{"formula": "acac(ads) + N2H4(ads) → Hacac(ads) + NH2NH(ads) on Ru(10-15)", "case": "Hacac: acetylacetone (enol), acac: acetylacetonate", "xc": "rev-vdW-DF2", "remark": "not checked against measurements", "reaction energy (each species adsorbed separately) [eV]": 0.06}
{"formula": "reaction TiCpCl3* → Ti(cyclo[CCHCHCHCH])Cl3* + H* on Si-terminated C49-TiSi2(021) (axes a < c < b)", "xc": "optB88-vdW//rev-vdW-DF2", "remark": "this method puts whole depositions too far uphill", "reaction energy (each species adsorbed separately) [eV]": -0.83}